Calculated properties

hydrogen-terminated Si(001) 2×1 surface, band of the Ge-H stretch of GeH2 bonded to two Si (the higher in wavenumber of 2 such; one mode per cell) at the reacting site before the step H* + H* → H2(g) (with one atom from each of two neighbouring top atoms that aren't dimerised (SiH-H and GeH-H); each site atom also has an outer H), simulation cell of 2.4 nm² by rev-vdW-DF2 (remark: not checked against measurements) -> infrared intensity (per cell, field normal to the surface) 8.3 km/mol